First-principles data

Within rev-vdW-DF2, subsurface N interstitial at the Al-terminated Al₃Ta(110) surface (N adlayer at 4.3 at./nm² (3 at./cell), most weakly held atom buried at its energetically preferred site 2.15–5 Å down, rest of the layer still on the surface) is found to have a N height above the topmost atoms of the clean surface of -3.85 Å, a r(N–nearest Al) of 1.97 Å, a r(N–nearest Ta) of 2.10 Å, a shortest distance from this nitrogen atom to another nitrogen atom of the layer of 5.19 Å and a net Bader charge of N of -2.52 e.
the 7-cation-layer free-standing (0001) slab of hexagonal wurtzite ZnO (P63mc) (2×2 cell, with 2 × (OH⁻ added on the positive face and H⁺ added on the negative face), doped with 2 N for O and 1 O vacancy per 36 Å² cell, dopants in the outermost cation layer at the polarization's negative face) was studied in r²SCAN+rVV10 (remark: this method missed its lab check; unsure, as the film's gap is nearly or fully closed in r2SCAN+rVV10 with the dopants in the middle), where its dopant segregation energy ΔE_seg from the middle of the film (negative when favoured) equals -1.356 eV per N.
Within r²SCAN+rVV10, TiO₂-terminated tetragonal SrTiO₃(001), initially clean, with 2.5 HBr nm⁻² adsorbed (surface area of 1.21 nm² per cell) (remark: a rebuilt layer, which a real surface needn't reach) is found to have a ⟨q_Bader⟩, added H, CN_O = 1 of 0.61 e and a mean H-O bond length for added H bonded to 1 O of 0.979 Å.
Within DFT (r2SCAN), an extra Ca atom in amorphous Zn2SiO4 (Fermi level at mid-gap) (remark: not checked against measurements; a learned potential made the glass) is found to have an energetically favoured charge state of 2 e.